DFT results

Crystal  Space group  Theory  Result  lab value
sodium disilicate  P2<sub>1</sub>/c  DFT-r2SCAN  energy above the convex hull 6 meV per atom; atomisation energy per atom 5.58 eV atom⁻¹; ρ<sub>calc</sub> 2.49 g cm⁻³  density = 2.6 g/cm³ (monoclinic)
Hf<sub>2</sub>ON<sub>2</sub>  P1  DFT-r2SCAN  calculated min. direct gap (incl. SOC) 2.47 eV  -
C4H10CaN2O10  C2/c  DFT-HSE06  calculated min. direct gap 5.38 eV; calculated band-gap energy (incl. SOC) 5.33 eV  -
NaAg2AlF8  C2/m  DFT-r2SCAN  ΔE to next VB (same spin) 0.03 eV  -
CsSmSiS4  P212121  r²SCAN+rVV10  number of 5p electrons per cesium atom in filled states 6.0; occupied Cs 5p band center relative to the valence band maximum -7.30 eV; number of 5d electrons per samarium atom in filled states 1.7; number of 3p electrons per silicon atom in filled states 2.2; number of 3p electrons per sulfur atom in filled states 4.8; occupied S 3p band center relative to the valence band maximum -1.74 eV  -
Ag<sub>3</sub>PuF<sub>8</sub>  C2/m  DFT-r2SCAN  cell volume per atom 14 Å³ per atom  -
Ba2Pd3In4Sn  P-4m2  DFT-r2SCAN  electronic density of states N(E<sub>F</sub>) with SO coupling 0.59 per eV per atom  -
Fe<sub>3</sub>Co<sub>5</sub>  Im-3m  DFT-r2SCAN  d<sub>NN</sub>(Co–Co) 2.45 Å; minimum Fe–Co interatomic distance 2.45 Å  -
BaSr<sub>3</sub>Zn  C2/m  DFT-r2SCAN  number of 5p electrons per barium atom in filled states 6.0; centroid of the occupied Ba 5p PDOS (E<sub>F</sub> = 0) -14.53 eV; number of 3d electrons per zinc atom in filled states 10; centroid of the occupied Zn 3d PDOS (E<sub>F</sub> = 0) -7.22 eV  -
Sc<sub>2</sub>Ir<sub>3</sub>Ga  P6<sub>3</sub>/mmc  DFT-r2SCAN  mean Bader charge on scandium atoms 1.63 e; mean Bader charge on iridium atoms -1.24 e; mean Bader charge on gallium atoms 0.48 e  -
TaNb<sub>2</sub>Fe<sub>5</sub>B<sub>2</sub>  P4/mbm  DFT-r2SCAN  average volume of tantalum atoms by Bader partitioning 13.7 Å3; average volume of niobium atoms by Bader partitioning 12.8 Å3; average volume of iron atoms by Bader partitioning 11.7 Å3; average volume of boron atoms by Bader partitioning 8.4 Å3  -
Cs<sub>2</sub>NpS<sub>2</sub>Cl<sub>2</sub>  I4/mmm  r²SCAN+rVV10  ΔE to next VB (same spin) 0.19 eV  -